DFT results

Compound & System & Method & Remark & ¹⁷O quadrupolar coupling constant C_Q [MHz] \\
\hline
a-InGaZnO₄ model prepared by cooling at 270 K/ps & O atom (bonded to 2 Ga and 1 Zn; 3.56 Å from the defect) at an O vacancy (charge +2; the missing O was bonded to 1 Ga and 2 Zn; nearest metals Ga at 2.0 Å, Ga at 3.0 Å, Zn at 3.0 Å, Zn at 3.0 Å and Ga at 3.1 Å) & LAK on r2SCAN geometries & such values missed their lab check; a learned potential made the glass; includes a lasting rearrangement of the glass & 3.39 \\